First-principles data

h-BN-like AlN with 16.7% Lu substitution on the cation sublattice, layers constrained to be planar, unstressed, disorder represented by a single Al₄₀Lu₈N₄₈ quasirandom cell
functional: r²SCAN
remark: not checked against measurements
energy relative to the wurtzite phase: 213.3 meV per formula unit

cubic rocksalt (B1) Zn₀.₆₇Mg₀.₃₃O doped with gallium on 12.5% of the cation sites, charge-balanced by vacancies on 6.25% of the cation sites, unstressed, disorder represented by a single Zn₂₃Mg₁₆Ga₆O₄₈ quasirandom cell
functional: GGA-PBEsol
remark: the same calculation in r2SCAN+rVV10 missed its lab check
energy relative to the wurtzite phase: -4.7 meV per formula unit

gadolinium-doped Al₀.₈₃Sc₀.₁₇N, rocksalt phase, doping level 4.17% of cation sites, unstressed, disorder represented by a single Al₃₈Sc₈Gd₂N₄₈ quasirandom cell
functional: r²SCAN
remark: the same calculation in r2SCAN+rVV10 missed its lab check
energy relative to the wurtzite phase: 315.6 meV per formula unit

zinc blende GaN with Nd on 8.33% of the cation sites, stress-free, one quasi-random Ga44Nd4N48 cell
functional: r2SCAN+rVV10
remark: not checked against measurements; sensitive to the k-mesh or electronic state
energy relative to the wurtzite phase: 20.8 meV per formula unit

indium-doped Al₀.₇₅Sc₀.₂₅N, rocksalt phase, doping level 2.08% of cation sites, unstressed, disorder represented by a single Al₃₅Sc₁₂InN₄₈ quasirandom cell
functional: GGA-PBEsol
remark: the same calculation in r2SCAN+rVV10 missed its lab check
energy relative to the wurtzite phase: 93.9 meV per formula unit

layered hexagonal (held flat) GaN with Zn on 8.33% of the cation sites and Ta on 4.17% of the cation sites, stress-free, one quasi-random Ga42Zn4Ta2N48 cell
functional: r²SCAN
remark: not checked against measurements
energy relative to the wurtzite phase: 420.9 meV per formula unit

lutetium-doped AlN, rocksalt phase, doping level 8.33% of cation sites, unstressed, disorder represented by a single Al₄₄Lu₄N₄₈ quasirandom cell
functional: r2SCAN+rVV10
remark: this method missed its lab check
energy relative to the wurtzite phase: 307.5 meV per formula unit

Mg-Ti co-doped h-BN-like GaN (12.5% Mg, 12.5% Ti of cation sites), constrained to be planar, unstressed, disorder represented by a single Ga₃₆Mg₆Ti₆N₄₈ quasirandom cell
functional: r²SCAN
remark: not checked against measurements
energy relative to the wurtzite phase: 301.9 meV per formula unit

Ga₀.₇₅Sc₀.₂₅N in the layered hexagonal phase constrained flat, with anion-site O at 6.25% and compensating cation vacancies at 2.08% of cation sites, unstressed, disorder represented by a single Ga₃₅Sc₁₂N₄₅O₃ quasirandom cell
functional: HSE06 on r2SCAN+rVV10 geometries
remark: not checked against measurements
energy relative to the wurtzite phase: 253.4 meV per formula unit

Zn-Hf co-doped h-BN-like GaN (4.17% Zn, 4.17% Hf of cation sites), constrained to be planar, unstressed, disorder represented by a single Ga₄₄Zn₂Hf₂N₄₈ quasirandom cell
functional: r2SCAN+rVV10
remark: not checked against measurements
energy relative to the wurtzite phase: 429.3 meV per formula unit

Zn-W co-doped h-BN-like AlN (6.25% Zn, 2.08% W of cation sites), constrained to be planar, unstressed, disorder represented by a single Al₄₄Zn₃WN₄₈ quasirandom cell
functional: HSE06 on r2SCAN+rVV10 geometries
remark: not checked against measurements
energy relative to the wurtzite phase: 203.7 meV per formula unit

gallium-doped Al₀.₇₅Sc₀.₂₅N, rocksalt phase, doping level 25% of cation sites, unstressed, disorder represented by a single Al₂₄Sc₁₂Ga₁₂N₄₈ quasirandom cell
functional: r²SCAN
remark: the same calculation in r2SCAN+rVV10 missed its lab check
energy relative to the wurtzite phase: 328.6 meV per formula unit

zinc blende AlN doped with 8.33% In on the cation sites, unstressed, disorder represented by a single Al₄₄In₄N₄₈ quasirandom cell
functional: HSE06 on r2SCAN+rVV10 geometries
remark: not checked against measurements
energy relative to the wurtzite phase: 44.3 meV per formula unit

Ca-Hf codoped zincblende GaN with 16.7% and 16.7% of the cations replaced, respectively, unstressed, disorder represented by a single Ga₃₂Ca₈Hf₈N₄₈ quasirandom cell
functional: r2SCAN+rVV10
remark: not checked against measurements
energy relative to the wurtzite phase: 47.7 meV per formula unit

Zn-Zr co-doped h-BN-like AlN (4.17% Zn, 4.17% Zr of cation sites), constrained to be planar, unstressed, disorder represented by a single Al₄₄Zn₂Zr₂N₄₈ quasirandom cell
functional: r²SCAN
remark: not checked against measurements
energy relative to the wurtzite phase: 214.9 meV per formula unit

boron-doped Al₀.₇₅Sc₀.₂₅N, rocksalt phase, doping level 12.5% of cation sites, unstressed, disorder represented by a single Al₃₀Sc₁₂B₆N₄₈ quasirandom cell
functional: LDA
remark: the same calculation in r2SCAN+rVV10 missed its lab check
energy relative to the wurtzite phase: 82.0 meV per formula unit

Sr-Ti co-doped h-BN-like GaN (8.33% Sr, 8.33% Ti of cation sites), constrained to be planar, unstressed, disorder represented by a single Ga₄₀Sr₄Ti₄N₄₈ quasirandom cell
functional: r2SCAN+rVV10
remark: not checked against measurements
energy relative to the wurtzite phase: 395.1 meV per formula unit

GaN in the layered hexagonal phase constrained flat, with anion-site O at 6.25% and compensating cation vacancies at 2.08% of cation sites, Ga₄₇N₄₅O₃ periodic cell, no epitaxial constraint, relaxed lattice
functional: GGA-PBEsol
remark: not checked against measurements
energy relative to the wurtzite phase: 429.2 meV per formula unit

zinc blende ZnO, at zero stress
functional: RPA@r2SCAN on r2SCAN+rVV10 geometries
remark: not checked against measurements
energy relative to the wurtzite phase: 25.6 meV per formula unit

Zn-doped zincblende Al₀.₆₇Sc₀.₃₃N (6.25% cation substitution) with charge-compensating vacancies on 2.08% of the N sites, unstressed, disorder represented by a single Al₂₉Sc₁₆Zn₃N₄₇ quasirandom cell
functional: GGA-PBEsol
remark: not checked against measurements
energy relative to the wurtzite phase: 106.2 meV per formula unit

cubic rocksalt (B1) AlN with magnesium and tin substituting 4.17% and 4.17% of the cations, respectively, unstressed, disorder represented by a single Al₄₄Mg₂Sn₂N₄₈ quasirandom cell
functional: r²SCAN
remark: the same calculation in r2SCAN+rVV10 missed its lab check
energy relative to the wurtzite phase: 359.5 meV per formula unit

layered hexagonal (held flat) GaN with Zn on 8.33% of the cation sites and Zr on 8.33% of the cation sites, stress-free, one quasi-random Ga40Zn4Zr4N48 cell
functional: GGA-PBEsol
remark: not checked against measurements
energy relative to the wurtzite phase: 341.6 meV per formula unit

rock salt Al0.75Sc0.25N with Mg on 2.08% of the cation sites and O on 2.08% of the anion sites, stress-free, one quasi-random Al35Sc12MgN47O cell
functional: r2SCAN+rVV10
remark: this method missed its lab check
energy relative to the wurtzite phase: 148.1 meV per formula unit

zinc blende Al0.75Sc0.25N with P on 8.33% of the anion sites, stress-free, one quasi-random Al36Sc12P4N44 cell
functional: HSE06 on r2SCAN+rVV10 geometries
remark: not checked against measurements
energy relative to the wurtzite phase: 111.0 meV per formula unit